SrNb2V2O11 [Cm], Zr substituting for V (site 1 of 2), 1 in 4 by DFT-PBEsol => net spin moment of the cell 0.999 μB, largest spin moment on one atom 0.381 μB
double perovskite Ba$_2$LuSbO$_6$, neutral He in an interstitial position, 40-atom cell, chemical potentials of the pure elements by DFT-HSE06 (remark: doubtful: it includes the strain energy of another functional's geometry) => formation energy 1.63 eV
Ba$_2$Mg$_4$AgAuSi$_2$ [#38] by r2SCAN+rVV10 (remark: doubtful: it includes the strain energy of another functional's geometry) => formation energy -0.43 eV/atom
TaW$_5$Mo$_3$ [#2], Ta-site Nb, on 1 of 4 sublattice sites by DFT-r2SCAN => substitution energy 0.16 eV
TiNb$_2$Mo [#225], Nb-site Sn, on 1 of 32 sublattice sites by DFT-PBEsol => substitution energy -0.68 eV
Pd$_6$ZnIn$_5$(0 1 0) [#12], film thickness 6.8 Å by DFT (LDA) (remark: doubtful: the k-mesh, or the interpolation on it, may be too coarse) => work function 4.55 eV
Ca2Ir4ZnSi3 [P-4m2], As substituting for Si (4-fold site), 1 in 9 by r2SCAN-L => density of states within about 0.4 eV of the Fermi level 0.365 states/eV per atom
Pd6SnSb2 [P-62m], (10-10) surface, 12.9 Å film by DFT-r2SCAN => work function 4.62 eV
VFeGa, (110) surface slab, thickness t ≈ 10 Å by DFT-PBEsol => work function 4.74 eV
KCdCO$_3$F [#188], neutral Cd vacancy, 42-atom cell, chemical potentials of the pure elements by r2SCAN+rVV10 => formation energy 5.87 eV
Pt$_4$AgZn$_5$(1 0 1) [#123], film thickness 8.4 Å by r2SCAN+SOC => density of states within about 0.2 eV of the Fermi level 0.316 states/eV per atom
ScCu9Al2 [C2/m] by DFT-r2SCAN => lattice constant a 8.337 Å, lattice constant b 4.813 Å, lattice constant c 8.350 Å